Computed values

At the r2SCAN level, an O atom (bonded to 1 In and 2 Ga; 1.68 Å from the defect) at an O vacancy holding two H (charge +2; as one H on metal and a hydroxyl; the missing O was bonded to 1 In, 1 Ga and 2 Zn; nearest metals In at 1.8 Å, Zn at 2.0 Å, Zn at 2.2 Å, Ga at 2.4 Å and Zn at 3.6 Å) in amorphous 2:1:1 indium-gallium-zinc oxide (remark: such values missed their lab check; a learned potential made the glass) shows a C_Q (e²qQ/h) of ¹⁷O of -3.63 MHz and an asymmetry parameter η of the electric field gradient tensor of 0.71.
According to HSE06 on r²SCAN geometries, an O atom (bonded to 1 In, 2 Ga and 1 Zn; 3.13 Å from the defect) at an O vacancy (charge 0; the missing O was bonded to 3 In and 1 Ga; nearest metals In at 1.8 Å, In at 2.0 Å, In at 2.2 Å, Ga at 2.4 Å and Ga at 3.3 Å) in InGaZnO₄ with an amorphous structure (remark: such values missed their lab check; a learned potential made the glass) has a C_Q (e²qQ/h) of ¹⁷O of 2.46 MHz.
According to LAK on r²SCAN geometries, an O atom (of a hydroxyl; neighbours In at 2.10 Å (which has 6 O), In at 2.20 Å (6 O), In at 2.27 Å (6 O); H at 1.037 Å; 1.04 Å from the defect) at interstitial H (charge +1; as a hydroxyl; nearest metals In at 2.5 Å, In at 2.6 Å, In at 2.8 Å, In at 2.9 Å and In at 2.9 Å) in amorphous In-Ga-Zn oxide (In:Ga:Zn = 10:1:1) (remark: such values missed their lab check; a learned potential made the glass; the structure isn't a minimum in HSE06; includes a lasting rearrangement of the glass) has a C_Q (e²qQ/h) of ¹⁷O of 4.07 MHz and an asymmetry parameter η of the electric field gradient tensor of 0.49.
According to r2SCAN, an O atom (bonded to 2 In and 1 Zn; 3.92 Å from the defect) at an O vacancy (charge +2; the missing O was bonded to 1 In and 3 Zn; nearest metals Zn at 1.7 Å, In at 2.0 Å, Zn at 2.6 Å, Zn at 3.1 Å and Zn at 3.2 Å) in a-In-Zn-O (cation ratio In:Zn = 1:3) (remark: such values missed their lab check; a learned potential made the glass) has a C_Q (e²qQ/h) of ¹⁷O of 3.88 MHz and an asymmetry parameter η of the electric field gradient tensor of 0.86.
At the HSE06 on r²SCAN geometries level, an O atom (bonded to 3 In and 1 Ga; to 2 In and 1 Ga without the defect; 3.21 Å from the defect) at an O vacancy (charge 0; the missing O was bonded to 1 In, 1 Ga and 1 Zn; nearest metals Zn at 1.5 Å, Ga at 1.7 Å, In at 2.7 Å, Zn at 3.2 Å and Zn at 3.4 Å) in amorphous In-Ga-Zn oxide (In:Ga:Zn = 5:1:6) (remark: such values missed their lab check; a learned potential made the glass; it may ionize in a larger cell) shows a C_Q (e²qQ/h) of ¹⁷O of -3.73 MHz.
According to LAK on r²SCAN geometries, an O atom (bonded to 2 In and 1 Ga; 3.97 Å from the defect) at interstitial H (charge +1; as a hydroxyl; nearest metals Ga at 2.4 Å, In at 2.5 Å, Zn at 2.8 Å, Ga at 2.9 Å and In at 3.4 Å) in amorphous 2:2:1 indium-gallium-zinc oxide (remark: such values missed their lab check; a learned potential made the glass) has a C_Q (e²qQ/h) of ¹⁷O of 5.51 MHz.
At the LAK on r²SCAN geometries level, an O atom (bonded to 2 In and 2 Zn; to 2 In and 3 Zn without the defect; 2.92 Å from the defect) at an O vacancy (charge +2; the missing O was bonded to 1 In and 3 Zn; nearest metals Zn at 2.0 Å, Zn at 2.2 Å, Zn at 2.5 Å, In at 2.6 Å and Zn at 3.4 Å) in a-In-Zn-O (cation ratio In:Zn = 1:1) (remark: such values missed their lab check; a learned potential made the glass) shows a C_Q (e²qQ/h) of ¹⁷O of 3.19 MHz.
At the r2SCAN level, an O atom (bonded to 4 Zn; 2.97 Å from the defect) at interstitial H (charge +1; as a hydroxyl; nearest metals Zn at 2.4 Å, Zn at 2.5 Å, Zn at 2.5 Å, Zn at 2.6 Å and Ga at 2.8 Å) in amorphous 1:3:6 indium-gallium-zinc oxide (remark: such values missed their lab check; a learned potential made the glass; the sign means little, as η is near 1) shows a C_Q (e²qQ/h) of ¹⁷O of 2.21 MHz and an asymmetry parameter η of the electric field gradient tensor of 1.
According to LAK on r²SCAN geometries, an O atom (bonded to 3 In; 2.97 Å from the defect) at an O vacancy holding one H (charge +1; as H on metal; the missing O was bonded to 1 In, 2 Ga and 1 Zn; nearest metals Ga at 1.8 Å, Ga at 2.1 Å, In at 2.2 Å, Zn at 2.4 Å and Zn at 3.6 Å) in amorphous 1:2:1 indium-gallium-zinc oxide (remark: such values missed their lab check; a learned potential made the glass) has a C_Q (e²qQ/h) of ¹⁷O of 5.38 MHz.
At the LAK on r²SCAN geometries level, an O atom (bonded to 3 In and 1 Zn at 2.06 to 2.17 Å) in amorphous 3:1:2 indium-gallium-zinc oxide (defect-free, quenched sample 6) (remark: such values missed their lab check; a learned potential made the glass) shows a C_Q (e²qQ/h) of ¹⁷O of -1.07 MHz.